When the point defect N<sub>i</sub> in monoclinic ZrO<sub>2</sub> (charge -2, spin 1/2, about C1 symmetry, nucleus: Zr with 7 O at 2.08 to 2.40 Å and 1 N at 2.12 Å, 2.12 Å from the atom with the most spin) is calculated with r²SCAN on HSE06 geometries (remark: this charge is never the stable one; the isotropic part lacks core polarization; in a test radical the isotropic part was over 25% off the all-electron value), the ⁹¹Zr dipolar hyperfine term T (A∥ = a<sub>iso</sub> + 2T) is 0.24 MHz.